Computed values

With LDA (VWN), we obtain for Al4YZn (space group Immm) a density of states within about 0.2 eV of the Fermi level of 0.349 states/eV per atom. With SCAN, we obtain for pyrite-type SiN2 a computed band gap of 5.75 eV. Calculations on CuPd2Hf (space group I4/mmm) with r2SCAN (remark: without LO-TO splitting) yield a top optical phonon of 198 cm⁻¹. Calculations on LiNaSe (space group P4_2/mmc) with PBEsol yield an elastic constant C13 of 17.59 GPa, an elastic constant C33 of 53.94 GPa, an elastic constant C44 of 8.86 GPa, a Poisson's ratio (Hill average) of 0.302, a longitudinal speed of sound in a polycrystal of 4.204 km/s and a transverse speed of sound in a polycrystal of 2.238 km/s. Calculations on GaSrN (space group P4/nmm) with MACE-MPA-0 (machine-learned potential) (remark: without LO-TO splitting) yield a top optical phonon of 617 cm⁻¹. With PBEsol, we obtain for Ba2CdC3N6 (space group C2/m) a mean electron mass of 0.71 electron masses. Calculations on RuLiAs2O6 (space group R3) with PBEsol (remark: not the ground state) yield an energy of formation of -1.18 eV per atom. With HSEsol, we obtain for AgNi2Ga (space group P4/mmm) a density of states within about 0.2 eV of the Fermi level of 0.195 states/eV per atom. Calculations on InMo (space group P2_1/m) with PBEsol yield a volume of 18.2 Å³ per atom. Calculations on ZnAu5La (space group I-4m2) with PBEsol yield a resistivity at 300 K of 27.7 μΩ cm. Calculations on ScGe2InSe5 (space group P3m1) with r²SCAN+rVV10 yield a density of 5.253 g/cm³, a mean distance to the nearest neighbour of 2.630 Å, a lattice constant a of 3.841 Å, a lattice constant c of 17.31 Å and a mean distance from the In site to its 6 nearest neighbours of 2.788 Å. With HSEsol, we obtain for β-molybdenum monoboride (space group Cmcm) (+3.6% biaxial strain in (100), no Poisson relaxation) a computed band gap of 0.00 eV. As measured, unstrained MoB (β, Cmcm) has a band gap of 0 eV (metallic, no gap). Calculations on Pd5ScSi (space group P4/mmm) with r2SCAN yield a resistivity from phonons at 300 K (in the basal plane) of 6.472 μΩ cm, a resistivity from phonons at 300 K (along c) of 7.593 μΩ cm, an electron-phonon coupling constant λ of 0.084 and an electrons' mean free path at 300 K of 40.89 nm. Calculations on Ca3BeN2O (space group P4/mmm) with PET-OMAD-S (machine-learned potential) (remark: without LO-TO splitting) yield a top optical phonon of 1235 cm⁻¹. With r²SCAN+rVV10, we obtain for NiMg2N2 (space group C2/m) a volume of 11.8 Å³ per atom. With HSE06, we obtain for NbTi3 (space group Amm2) (remark: doubtful: it includes the strain energy of another functional's geometry) an energy of formation of 0.09 eV per atom.